DFT results

According to PBEsol, monoclinic YTiSi2O7 [C2, monoclinic] has a bulk modulus of 153 GPa.

At the rVV10 level, rhombohedral CdAt2 [R-3m, rhombohedral] shows a bulk modulus of 21 GPa.

According to PET-OMAD-S (machine-learned potential), YSc2In2N5 [I4/mmm] has a bulk modulus of 176 GPa.

At the PBEsol level, orthorhombic intermetallic Ru5Pt2 [Immm, orthorhombic] shows a bulk modulus of 324 GPa.

At the PBEsol level, monoclinic calcium niobium nitride Ca2NbN3 [C2/c, monoclinic] shows a bulk modulus of 125 GPa.

At the PET-OMat-S (machine-learned potential) level, hexagonal yttrium palladium arsenide Y2PdAs2 [P63mc, hexagonal] shows a bulk modulus of 86 GPa.

At the GFN1-xTB (tight binding) level, rhombohedral titanium molybdenum carbide Ti4MoC5 [R-3m, rhombohedral] shows a bulk modulus of 235 GPa.

At the SevenNet-0 (machine-learned potential) level, monoclinic Y6GeTe3Se2 [C2/m, monoclinic] shows a bulk modulus of 66 GPa.

According to PET-MAD-S 1.6 (machine-learned potential), cubic intermetallic TiV2Mo [F-43m, cubic] has a bulk modulus of 149 GPa.

At the LDA level, CoSiGe [F-43m] shows a bulk modulus of 157 GPa.

According to MACE-MPA-0 (machine-learned potential), orthorhombic intermetallic Ni2AuGa [Pmma, orthorhombic] has a bulk modulus of 150 GPa.

According to PBEsol, V4CuTe8 [F-43m] has a bulk modulus of 59 GPa.